Formula	Symmetry	Case	Functional	Volume [Å³ per atom]
Al3P2As	#119	-	DFT (r2SCAN)	21.2
KInS	#11	+2% biaxial strain in the (001) plane	r2SCAN+SOC	31.3
W3Cu2Al3	P3m1	-	DFT (r2SCAN)	15.5
CdSc2SiN4	#121	at 10 GPa	DFT-PBEsol	12.3
Na2TlInI4	#10	-	DFT-PBEsol	36.7
La2YScO6	P-6m2	-	vdW-DF3-opt2	19.6
VNbMoP3	R3	-	r2SCAN+D3(BJ)-ATM	14.5
rhenium ditelluride	#187	-	rVV10	28.2
CaIrSn3	#107	-	PET-OMat-S (machine-learned potential)	25.9
NaBe4As3	#166	-	PET-MAD-S 1.6 (machine-learned potential)	15.8
B2 HfNi	Pm-3m	-	DFT-PBEsol	15.5
ordered Sn0.375Si0.625	#160	at 2 GPa	BLYP	26.6
Cu2CdI4	#111	-	hybrid DFT (HSE06)	34.4
Ba2CuAgCd2S5	#8	+0.75% biaxial strain in the (001) plane	DFT-PBEsol	22.8
ZrAuCuZn	#216	-	DFT-PBEsol	16.0
CaZnMg2O4	Pmm2	-	MS-PBEl	10.9